Computed values

thortveitite-type In2Si2O7, under uniaxial strain of +0.8% in the [001] direction by HSE06+BSE => refractive index at 589 nm with excitons 1.893
cotunnite HfO2 (space group Pnma) by HSE06+BSE => refractive index at 589 nm with excitons 2.347; vs measured: HfO2 (phase not stated): refractive index = 1.95 (infrared)
kyanite (Al2SiO5) (space group P-1), -1.2% biaxial strain in the (100) plane by HSE06+BSE => refractive index at 589 nm with excitons 1.749; vs measured: unstrained Al2SiO5 (kyanite, P-1): refractive index = 1.72 (at 589 nm, mineral)
BaAl2Hf2O8 (space group P-3) by G0W0+BSE => refractive index at 589 nm with excitons 1.761
PbH4 (space group C2/c), at 2 GPa by G0W0+BSE => refractive index at 589 nm with excitons 2.089
Y2H2FBr3 (space group P3m1), constrained to the Sc2H2FBr3 lattice by HSE06+BSE => refractive index at 589 nm with excitons 2.206
Ca2Ga2O5 (space group Ima2), -2% biaxial strain in the (001) plane by G0W0+BSE => refractive index at 589 nm with excitons 1.872
AlN (aluminum nitride) (space group R3m) by HSE06+BSE => refractive index at 589 nm with excitons 2.112; vs measured: AlN (phase not stated): refractive index = 2.2 (single crystal, approximate, nearly constant over 400-600 nm)